Crystal	Space group	Theory	Result	experiment
V2Os intermetallic	I4/mmm, no. 139	r2SCAN meta-GGA	density 12.13 g/cm³; cohesive energy 6.24 eV/atom; states at Fermi level 0.61 per eV per atom	-
HfWTc2 intermetallic	Fm-3m, no. 225	r2SCAN meta-GGA	density 14.51 g/cm³; energy above competing phases -48 meV/atom; cohesive energy 7.09 eV/atom; states at Fermi level 0.26 per eV per atom	-
CsAgCdTe2 (cesium silver cadmium telluride)	P21/c, no. 14	r2SCAN+rVV10	density 6.08 g/cm³; energy above competing phases 25 meV/atom; cohesive energy 2.76 eV/atom	-
Ba2 O8 Si2 Te1	P4bm, no. 100	r2SCAN meta-GGA	density 4.63 g/cm³; energy above competing phases 45 meV/atom; cohesive energy 5.67 eV/atom	-
boron monosulfide	Pnnm, no. 58	r2SCAN+rVV10	density 2.77 g/cm³; energy above competing phases 149 meV/atom; cohesive energy 5.03 eV/atom	-
NaPrNi2O6 (sodium praseodymium nickel oxide)	R32, no. 155	r2SCAN meta-GGA	density 6.11 g/cm³; energy above competing phases 155 meV/atom	-
NbTe	Pmmn	r2SCAN+rVV10	density 7.91 g/cm³; energy above competing phases 457 meV/atom; cohesive energy 4.69 eV/atom; states at Fermi level 0.06 per eV per atom	-
LaAgSn intermetallic	P63mc, no. 186	r2SCAN meta-GGA	density 7.55 g/cm³; energy above competing phases -61 meV/atom; cohesive energy 4.08 eV/atom; states at Fermi level 0.08 per eV per atom	-
Ag2 Ge1 S4 Sr1	I222, no. 23	r2SCAN meta-GGA	density 4.63 g/cm³; energy above competing phases -26 meV/atom; cohesive energy 3.79 eV/atom	Ag2 Ge1 S4 Sr1 (tetragonal, I-42m): density 4.688 g/cm³ (calculated from X-ray cell)
Ge2 Mg1 O8 Sr3	P21/c, no. 14	r2SCAN meta-GGA	density 4.32 g/cm³; energy above competing phases 31 meV/atom; cohesive energy 5.36 eV/atom	-
As2 Ca1 O7 Sr1	P21/c, no. 14	r2SCAN meta-GGA	density 3.84 g/cm³; energy above competing phases 17 meV/atom; cohesive energy 4.95 eV/atom	-
plumbous iodide	I41/amd, no. 141	r2SCAN+rVV10	density 5.88 g/cm³; cohesive energy 2.68 eV/atom	PbI2 (P-3m1): cohesive energy 2.02 eV per atom (heats of formation); PbI2 (hexagonal (brucite type), P-3m1): density 6.16 g/cm³
Ti2NbC3 (titanium niobium carbide)	P63/mmc, no. 194	r2SCAN meta-GGA	density 5.92 g/cm³; cohesive energy 7.29 eV/atom; states at Fermi level 0.389 per eV per atom	-
LiAuI2 (lithium gold iodide)	C2/c, no. 15	r2SCAN+rVV10	density 6.04 g/cm³; energy above competing phases 81 meV/atom; cohesive energy 2.71 eV/atom	-
As1 Ca2 O6 Sc1	P21/c, no. 14	r2SCAN meta-GGA	density 4.39 g/cm³; energy above competing phases 35 meV/atom; cohesive energy 5.69 eV/atom	-
CsNi2Se3 (cesium nickel selenide)	R-3m, no. 166	r2SCAN+rVV10	density 5.42 g/cm³; energy above competing phases 7 meV/atom; cohesive energy 3.78 eV/atom	-
TlAl3(BO3)4	R32	r2SCAN meta-GGA	density 4.83 g/cm³; energy above competing phases -9 meV/atom; cohesive energy 6.22 eV/atom	-
NaScAs2O7	C2	r2SCAN meta-GGA	density 3.81 g/cm³; energy above competing phases -23 meV/atom; cohesive energy 4.91 eV/atom	-
palladium diarsenide	C2/c, no. 15	r2SCAN+rVV10	density 7.25 g/cm³; energy above competing phases 34 meV/atom; cohesive energy 3.85 eV/atom	PdAs2 (pyrite, Pa-3): density 7.935 g/cm³ (298 K)
B1 C57 Cd1 Cs7	Pm, no. 6	r2SCAN meta-GGA	density 3.06 g/cm³; energy above competing phases 17 meV/atom; cohesive energy 6.82 eV/atom; states at Fermi level 0.25 per eV per atom	-
B3 Ca4 Na1 O9	Pm, no. 6	r2SCAN meta-GGA	density 3.09 g/cm³; energy above competing phases 3 meV/atom; cohesive energy 6.16 eV/atom	B3 Ca4 Na1 O9 (Ama2): density 3.056 g/cm³ (polycrystal, X-ray density, powder X-ray diffraction)
MoAl5 intermetallic	R32, no. 155	r2SCAN meta-GGA	density 4.22 g/cm³; cohesive energy 4.19 eV/atom; states at Fermi level 0.25 per eV per atom	MoAl5 (phase not stated): density 3.981 g/cm³ (X-ray)
MgIn intermetallic	P4/mmm, no. 123	r2SCAN+rVV10	density 5.16 g/cm³; energy above competing phases -11 meV/atom; cohesive energy 2.37 eV/atom; states at Fermi level 0.35 per eV per atom	-
As1 Mn2 Se1 Tl1	I4mm, no. 107	r2SCAN+rVV10	density 6.63 g/cm³; cohesive energy 3.56 eV/atom	-
Li2ThSb2 (lithium thorium antimonide)	P-3m1, no. 164	r2SCAN+rVV10	density 6.07 g/cm³; energy above competing phases 10 meV/atom; cohesive energy 3.95 eV/atom	-
In2 S1 Se1	R-3m, no. 166	r2SCAN meta-GGA	density 5.96 g/cm³; energy above competing phases 157 meV/atom; cohesive energy 3.11 eV/atom; states at Fermi level 0.50 per eV per atom	-
Br2 Mg2 S1	P-3m1, no. 164	r2SCAN+rVV10	density 3.52 g/cm³; energy above competing phases 8 meV/atom; cohesive energy 3.63 eV/atom	-
LuAgS2 (lutetium silver sulfide)	R3m, no. 160	r2SCAN meta-GGA	density 6.38 g/cm³; energy above competing phases 18 meV/atom; cohesive energy 4.77 eV/atom	-
Rb2PtH3I3	P31m	r2SCAN+rVV10	density 4.79 g/cm³; energy above competing phases 18 meV/atom; cohesive energy 2.91 eV/atom	-
Ba2MgCl6 (barium magnesium chloride)	Fm-3m, no. 225	r2SCAN meta-GGA	density 3.70 g/cm³; energy above competing phases 65 meV/atom; cohesive energy 4.13 eV/atom	-
LiBa2Mg2Sb3 (lithium barium magnesium antimonide)	P63/mmc, no. 194	r2SCAN+rVV10	density 4.52 g/cm³; cohesive energy 3.29 eV/atom	-
Li2VO2N	C2/c	r2SCAN+rVV10	density 2.75 g/cm³; energy above competing phases 93 meV/atom; cohesive energy 5.09 eV/atom	-